First-principles data

Calculations on a ferroelectric Pca2_1 ZrO2(001) film sandwiched between O-terminated RuO2(100) electrodes under short-circuit conditions (8 cation planes thick, rutile RuO2 strained to fit the film, abrupt single-domain model, polarization counted from cubic fluorite, polarized from bottom to top, with one O moved from the film's outermost layer into the electrode at the bottom interface, one per 80 Å², neutral cell, planes counted from the interface that the polarization points away from) with r²SCAN+rVV10 (remark: not checked against measurements; an electrode reconstructed; the film's middle turned into the tetragonal phase) yield an out-of-plane polar displacement of cations relative to anions in cation layer 2 of 0.13 Å, an out-of-plane polar displacement of cations relative to anions in cation layer 3 of 0.20 Å, an out-of-plane polar displacement of cations relative to anions in cation layer 4 of 0.20 Å, an out-of-plane polar displacement of cations relative to anions in cation layer 5 of 0.20 Å, an out-of-plane polar displacement of cations relative to anions in cation layer 6 of 0.20 Å and an out-of-plane polar displacement of cations relative to anions in cation layer 7 of 0.19 Å.

With r2SCAN, we obtain for P migration in bulk Ru (remark: this method missed its lab check) a substitutional P energy relative to the most stable P site there of 0.00 eV, an energy of the P_Ru–V_Ru pair relative to the most stable P state there of 2.30 eV and an energy of interstitial or interstitialcy P above the most favourable P configuration there of 3.06 eV.

With r²SCAN+rVV10, we obtain for Ge(111)–H (one H per surface Ge) after uptake of 1.6 O per nm² (1.25 nm² supercell) (remark: this method missed its lab check on level shifts) a shift of the vacuum level from the unmodified surface, relative to the potential deep in the slab of 0.15 eV.

Calculations on the carbon-magnesium pair (C_i–Mg_C) in cubic C in Fd-3m (charge -1, spin 1/2, about Cs symmetry, nucleus: C with 4 C at 1.46 to 1.59 Å, 2.22 Å from the atom with the most spin, mean of 2 alike) with HSE06 yield a ¹³C Fermi contact term a of 63.7 MHz, a b(¹³C) (where A∥ = a + 2b) of 5.70 MHz, a N↑ − N↓ in the atom's Voronoi cell of 0.042 electrons, a l = 0 projected spin population in the atom's PAW sphere of 0.009 electrons and a p-projected spin magnetization within the atom's PAW sphere of 0.026 electrons.

With rev-vdW-DF2, we obtain for the band of the rock of CH3 bonded to Si (mixed with the antisymmetric Si-C stretch of CH3 bonded to Si; the 3rd highest in wavenumber of 3 such; 2 modes per cell) at the reacting site after the step SiMe3Cl → SiMe3* + Cl* on pristine Si(100) in the p(2×2) asymmetric-dimer structure (1.2 nm² surface cell) (remark: not checked against measurements; the product may have lower forms) an infrared band strength per cell for out-of-plane polarisation of 0.0 km/mol.

Calculations on a C atom (bonded to 3 H and C; 3.5 Å above the adsorbate-free surface's top heavy atom; one of 2 alike) of intact adsorbed dicobalt hexacarbonyl tert-butylacetylene on bare Cu(111) (coverage 0.67 per nm²) with r²SCAN ΔSCF on r²SCAN+rVV10 geometries (remark: not checked against measurements; partly dissociated, with a bond stretched by over 18%) yield a core-level C 1s binding-energy shift (relative to C bonded to 3 H and C in gaseous CCTBA, after adding the adsorbate-free surface's work function) of -1.64 eV, an initial-state part of the C 1s shift (relative to C bonded to 3 H and C in gaseous CCTBA, after adding the adsorbate-free surface's work function) of 0.05 eV and a final-state (screening) part of the C 1s shift (relative to C bonded to 3 H and C in gaseous CCTBA, after adding the adsorbate-free surface's work function) of -1.69 eV.

Calculations on Fe migration by the vacancy mechanism in Ta in Im-3m (on Ta's site, paired with a vacancy of Ta) with PBEsol on r²SCAN geometries yield a magnetic moment of Fe in the lowest-energy state of 0 Bohr magnetons.

Calculations on the reaction O-SiH3* + HCOOH → O-SiH2(O2CH)* + H2 (co-reactant's ligand exchange; following O-H* + SiH3(NiPr2) → O-SiH3* + HNiPr2; the grafted Si is bonded to one O of the surface) on α-cristobalite SiO2(101) with 4.9 single silanols per nm² (1.63 nm² cell) with transition-state theory on rev-vdW-DF2//r²SCAN+rVV10 (remark: r2SCAN+rVV10 missed its lab check on barriers) yield a log10(k_f/s⁻¹) at 300 °C starting from the adsorbed pre-reaction complex of 1.1 and a log10(k_f/s⁻¹) at 400 °C starting from the adsorbed pre-reaction complex of 2.6.

Calculations on gaseous AlH(SH) (name: hydrido(sulfanyl)aluminium) with binary-encounter-Bethe (BEB) theory on G0W0 levels//ωB97X-D3(BJ) (remark: this method missed its lab check) yield a peak total electron-impact ionisation cross-section of 8.51 Å².

With r²SCAN on r²SCAN+rVV10 geometries, we obtain for intact adsorbed SiMe3(NMe2) on amorphous Si3N4 with 4.3 NH2 and 4.3 NH per nm² (coverage 0.86 per nm²) (remark: one small patch, and a learned potential made the glass; the surface is metastable, as it has a lower form) a ΔE_vac (adsorbate-covered minus adsorbate-free surface) of -0.19 eV.

Calculations on CHCCH(a) → CHC(a) + CH(a) on the rhodium (100) surface with r²SCAN+rVV10//rev-vdW-DF2 (remark: not checked against measurements) yield a reaction energy with each species adsorbed separately of -0.85 eV.

Calculations on Ti(OiPr)4 adsorbed on bare GaN(10-10) (not dissociated, surface concentration 0.55E14 cm-2) with HSE06-D3//r²SCAN+rVV10 (remark: not checked against measurements) yield an adsorption energy (negative if bound) of -4.57 eV.

Calculations on BAs (F-43m) with a substitutional carbon concentration of 1.1×10²¹ cm⁻³ (3.12% of the boron sublattice) (periodic neutral impurities, r2SCAN lattice of the undoped host, spin-orbit coupling neglected) with HSE06 on r²SCAN geometries (remark: not checked against measurements) yield an electron–dopant coupling strength (RMS matrix element × cell volume, Δk = 0.66 Å⁻¹, 0.01 eV from the CB edge) of 62 eV Å³.

Calculations on AlH3/NiAl(100) (Al-terminated) with detailed balance with unit sticking on optB88-vdW//rev-vdW-DF2 (remark: the same calculation in rev-vdW-DF2 missed its lab check on binding energies) yield a log10 of the thermal desorption rate constant k_des in s⁻¹ at 200 °C of -12.2, a log10 of the thermal desorption rate constant k_des in s⁻¹ at 300 °C of -7.1 and a log10 of the thermal desorption rate constant k_des in s⁻¹ at 400 °C of -3.6.

Calculations on an O atom (bonded to 1 In and 3 Zn at 1.89 to 2.18 Å) in amorphous In-Ga-Zn oxide (In:Ga:Zn = 2:1:2) (defect-free, quenched sample 7) with r2SCAN (remark: such values missed their lab check; a learned potential made the glass; the sign means little, as η is near 1) yield a ¹⁷O QCC (C_Q) of -1.72 MHz and an EFG asymmetry parameter η of 0.92.

Calculations on interstitial hydrogen near the interface of SiO2 with Si0.5Ge0.5(001) pseudomorphically strained to Si (d = 0.6 Å from interface 1 into a-SiO2, bonding: 1 Si (q = +1), 1 Si (q = -1)) with HSE06 (remark: one site in one model; includes a wider rearrangement of the stack; its rebonding leaves an atom further out short of a bond; this method missed its lab check) yield a thermodynamic charge transition level ε(+1/0) referenced to the Si0.5Ge0.5 valence band maximum of 0.45 eV, an E_CBM(Si0.5Ge0.5) − ε(+1/0) of 0.29 eV, an E_t − E_v (+1/0), a-SiO2 of 4.48 eV, a thermodynamic transition level (+1/0), energy below the conduction band minimum of amorphous SiO2 of 2.99 eV, a thermodynamic charge transition level ε(0/-1) referenced to the Si0.5Ge0.5 valence band maximum of 0.69 eV and an E_CBM(Si0.5Ge0.5) − ε(0/-1) of 0.04 eV.